Simulation summary

We ran HSE06 on Li$_4$AgCrCl$_8$ in Cmmm and found that its theoretical direct band gap is 3.01 eV.